Calculated properties

Ag<sub>3</sub>KSe<sub>2</sub> in C2/m, no. 12 | r2SCAN meta-GGA (remark: without LO-TO splitting) | highest Γ-point phonon frequency 170 cm⁻¹
type-II clathrate Ge in Fd-3m | r2SCAN meta-GGA | average linear thermal expansion coefficient at room temperature 6.5 ppm/K | average linear thermal expansion coefficient between 300 and 1000 K 7.0 ppm/K | coefficient of thermal expansion at room temperature in the full quasiharmonic approximation 6.7 ppm/K | mean Gruneisen coefficient γ(300 K) 0.81 | isochoric temperature derivative of pressure at room temperature 1.2 MPa/K | zero-point lattice expansion ΔV/V 0.37 % of volume; vs lab value: Ge (diamond, Fd-3m): linear thermal expansion coefficient = 5.8 10⁻⁶/K, Grüneisen parameter = 0.77
SnAlAgS<sub>4</sub> in Imma, no. 74 | r2SCAN+SOC (remark: The undoped crystal's own electrons and holes change the coefficient by 10 μV/K or more up to 10¹⁹ per cm³ at 900 K, and the second set's often at heavier doping and lower temperature too. Those values hang on the gap, and on giving electrons and holes the same relaxation time. r2SCAN usually makes a gap too narrow. HSE06 gives these bands a gap of 1.41 eV) | a-axis electrical conductivity per relaxation time σ/τ of the undoped material at 600 K 0.0024 ×10¹⁸ per Ω m s | a-axis electrical conductivity per relaxation time σ/τ of the undoped material at 900 K 0.068 ×10¹⁸ per Ω m s | undoped conductivity σ along lattice vector b divided by scattering time τ at 600 K 0.0019 ×10¹⁸ per Ω m s | undoped conductivity σ along lattice vector b divided by scattering time τ at 900 K 0.056 ×10¹⁸ per Ω m s | ratio of c-axis electrical conductivity to relaxation time at 600 K without doping 0.0023 ×10¹⁸ per Ω m s | ratio of c-axis electrical conductivity to relaxation time at 900 K without doping 0.064 ×10¹⁸ per Ω m s
La4O4SeS2 in Amm2 | r2SCAN meta-GGA (remark: signs depend on the cell's orientation) | piezoelectric charge constant (d<sub>15</sub>) 52.5 pC/N | piezoelectric charge constant (d<sub>24</sub>) -1.3 pC/N | piezoelectric charge constant (d<sub>31</sub>) 0.9 pC/N | piezoelectric charge constant (d<sub>32</sub>) -0.3 pC/N | piezoelectric charge constant (d<sub>33</sub>) -0.3 pC/N